Simulation summary

When the initial uptake of RuO4 after the inhibitor trimethoxy(propyl)silane (100 Pa; a layer with a one-molecule gap in each cell wherever it stays) on pair of bare Ru(0001) and, as its reference, amorphous SiO2 with 4.1 OH/nm² (precursor at 10 Pa) is calculated with transition-state theory on rev-vdW-DF2//r²SCAN+rVV10 (no better than guessing on published processes) (remark: this method missed its lab check on sticking probabilities; first steps on ideal surfaces, not a film's selectivity; one patch of a glass that a learned potential made; the limits are for a further step that takes 1 s or no time; the slab has a lower form; this approach missed its lab check on selectivity; uptake on Ru(0001) may be too high), the lower limit of log10 r_uptake(Ru(0001)) − log10 r_uptake(SiO2) at 150 °C is 12.2, the lower limit of log10 r_uptake(Ru(0001)) − log10 r_uptake(SiO2) at 250 °C is 10.7, the lower limit of log10 r_uptake(Ru(0001)) − log10 r_uptake(SiO2) at 350 °C is 9.6, the upper limit of the common logarithm of the uptake rate on Ru(0001) divided by that on SiO2, 150 °C is 24.7, the upper limit of the common logarithm of the uptake rate on Ru(0001) divided by that on SiO2, 250 °C is 23.1 and the upper limit of the common logarithm of the uptake rate on Ru(0001) divided by that on SiO2, 350 °C is 21.9.